First-principles data

| crystal | space group | case | method | mean radial shift ⟨Δr⟩ of the defect's first neighbours (negative if inward) [Å] | displacement d_max of the most displaced host atom [Å] |
|---|---|---|---|---|---|
| lead titanium oxide PbTiO3 | P2_1/m | neutral O vacancy (VO) (1-fold site), 30 atoms/cell | HSE06 | 0.031 | 0.304 |